Calculated properties

Within PBEsol, a (001)-oriented surface of manganese arsenide (MnAs) [Pnma] (t_film = 8.9 Å) is found to have an electron work function of 4.72 eV.
Within PBE, a (100)-oriented surface of Pt₂GeSi [Pmma] (t_film = 7.5 Å) is found to have an electron work function of 4.92 eV.
An isolated sheet of alpha-TiBr₃ (2L) was studied in LDA, where its electron work function equals 5.16 eV.
Within PBE, a (001)-oriented surface of beta-WB [Cmcm] (t_film = 10.9 Å) is found to have an electron work function of 4.53 eV.
The (100) surface of TiVO4 [Cmmm] (9.6 Å film) was studied in LDA, where its electron work function equals 6.07 eV.
A (10-11)-oriented slab of Mg (≈11 Å thick, Mg → Li substitution at the outermost Mg sites) was studied in PBE, where its electron work function equals 3.54 eV.
A (010)-oriented surface of Ni₄GeSi [Pmn2₁] (t_film = 5.0 Å) was studied in BLYP, where its electron work function equals 4.17 eV.
Within r2SCAN, a (0001)-oriented surface of strontium chromium nitride (Sr₃CrN₃) [P6₃/m] (t_film = 7.9 Å) (remark: doubtful) is found to have an electron work function of 2.53 eV.